Simulation summary

Crystal; Symmetry; Theory; Remark; E_ads(H) − E_ads(OOH) (RPBE) [eV]
Nb6Sn5; Immm; RPBE; −2.73 eV on another face; -3.96